According to r2SCAN+rVV10, LuYH2ClI3 in P3m1, no. 156 (1 + 1 superlattice) has a hole effective mass (harmonic mean over directions) of 1.317 m_0. According to r2SCAN, AlScAg2O4 in P2/m, no. 10 (3 + 3 superlattice) has a hole effective mass (harmonic mean over directions) of 1.468 m_0. At the TASK level, Hg3Cd3S4Se2 in P1, no. 1 (1 + 1 superlattice) shows a hole effective mass (harmonic mean over directions) of 0.257 m_0 and a median ħω of optical transitions of 5.220 eV. According to r2SCAN, Li2MnBr2Cl2 in Cmmm (1 + 1 superlattice) (remark: doubtful) has a hole effective mass (harmonic mean over directions) of 1.735 m_0. According to HSE06, Ag2CaSrP2 in P-3m1, no. 164 has a hole effective mass (harmonic mean over directions) of 0.125 m_0. At the r2SCAN+D4 level, BiCdSrH in P4/nmm, no. 129 shows a hole effective mass (harmonic mean over directions) of 0.304 m_0 and a median ħω of optical transitions of 3.132 eV. According to PBEsol, TaKO3 in Pm-3m, no. 221 (remark: doubtful) has a hole effective mass (harmonic mean over directions) of 1.457 m_0. According to PBEsol, Rb2Pt3Se2S2 in Cmmm (2 + 2 superlattice) has a hole effective mass (harmonic mean over directions) of 0.909 m_0. At the PBEsol level, ScInNb2O8 in P2 (1 + 1 superlattice) (remark: doubtful) shows a hole effective mass (harmonic mean over directions) of 2.221 m_0. According to r2SCAN, NbGaSrBaO6 in R-3m, no. 166 (2 + 2 superlattice) (remark: doubtful) has a hole effective mass (harmonic mean over directions) of 1.265 m_0. According to r2SCAN+D4, AlGaN2 in P3m1 (1 + 1 superlattice) has a hole effective mass (harmonic mean over directions) of 0.689 m_0. According to mBJ, NaBC in P63/mmc (remark: doubtful) has a hole effective mass (harmonic mean over directions) of 0.515 m_0. According to GLLB-SC, Zn2Mg2SSe3 in Fmm2, no. 42 (1 + 1 superlattice) has a hole effective mass (harmonic mean over directions) of 0.474 m_0. According to TASK, Sc2AlGaN4 in Pm (2 + 2 superlattice) (remark: doubtful) has a hole effective mass (harmonic mean over directions) of 1.422 m_0. At the mTASK level, BiNbO4 in P2/c shows a hole effective mass (harmonic mean over directions) of 0.879 m_0. At the PBEsol level, Cu2C2N2SeS in P3m1, no. 156 (2 + 2 superlattice) shows a hole effective mass (harmonic mean over directions) of 0.620 m_0.